First-principles data

- cubic Cu3SbSe4 (P-43m, No. 215), neutral Cu vacancy (V(Cu)), 32-atom cell: DFT-r2SCAN average DOS within approximately ±0.4 eV of the Fermi level 0.472 states/eV per atom